Calculated properties

Crystal & Symmetry & System & Theory & Remark & Result \\
\hline
cubic indium phosphide (110) on a cubic gallium antimonide (110) substrate & - & - & r2SCAN+rVV10 & - & work of separation 1.52 J/m²; shortest distance across 2.37 Å; interface dipole 0.0833 eV \\
Ti3AlC4 & Pm-3m & - & r2SCAN & - & shear modulus 155 GPa; Young's modulus 384 GPa \\
α-Al (100) deposited on spinel magnesium orthogermanate (110) & - & - & r2SCAN+rVV10 with HSE06 band edges & this method failed a lab check: a barrier's change between two metals on one substrate & electron barrier 0.536 eV; hole barrier 4.71 eV \\
cubic cobalt disilicide (111) deposited on cubic scandium nitride (100) & - & - & r2SCAN+rVV10 with HSE06 band edges & this method failed a lab check: a barrier's change between two metals on one substrate & electron barrier -0.154 eV; hole barrier 1.08 eV \\
Cmcm KCuO2(110) on P4mm BaTiO3(110) & - & - & r2SCAN+rVV10 & - & work of separation 0.428 J/m²; shortest distance across 2.51 Å; interface dipole -1.66 eV \\
Im-3m Na(100) on Fm-3m LaSb(100) & - & - & r2SCAN+rVV10 & - & work of separation 0.561 J/m²; shortest distance across 2.96 Å; contact potential -1.19 eV \\
P63/mmc C(0001) on F-43m CdTe(110) & - & - & r2SCAN+rVV10 & this method failed a lab check: work of separation & work of separation 0.202 J/m² \\
I-4 Ni3P(110) on I4/mmm WSi2(001) & - & - & r2SCAN+rVV10 & - & work of separation 3.17 J/m²; shortest distance across 2.17 Å; contact potential 0.252 eV \\
MoSi$_{2}$N$_{4}$/In2Se3-tet vdW heterojunction & - & - & r2SCAN+rVV10 with HSE06 band edges & - & electron barrier from the lower sheet into the upper 0.393 eV \\
cubic cadmium telluride (111)A on a rhombohedral bismuth telluride (0001) substrate, lattice match 2 & - & - & r2SCAN+rVV10 & - & work of separation 0.344 J/m²; shortest distance across 3.18 Å; interface dipole 0.170 eV \\
trigonal Sb$_{2}$Te (0001) deposited on monoclinic strontium metasilicate (10$\bar{1}$) & - & - & r2SCAN+rVV10 with HSE06 band edges & this method failed a lab check: a barrier's change between two metals on one substrate & electron barrier 2.56 eV; hole barrier 3.89 eV \\
CH on ZrNI & - & - & HSE06 with r2SCAN's spin-orbit shift & - & calculated lower sheet's gap 1.17 eV; calculated upper sheet's gap 4.32 eV \\
AlSiP & R3m & - & r2SCAN & - & volume 20.5 Å³/atom \\
Im-3m Na(110) on F-43m ScPtSb(110) & - & - & r2SCAN+rVV10 & this method failed a lab check: work of separation & work of separation 1.16 J/m² \\
monolayer BiOBr on HfSiS & - & - & r2SCAN+rVV10 & - & unrelaxed work of separation 0.230 J/m²; spacing 3.35 Å; work function of the contact 4.74 eV; change of vacuum level on adding the sheet 0.0228 eV \\
tetragonal Cd$_{2}$GeSiAs$_{4}$ & I$\bar{4}$ & (114)-oriented surface & r2SCAN+rVV10 & - & surface energy 0.83 J/m2 \\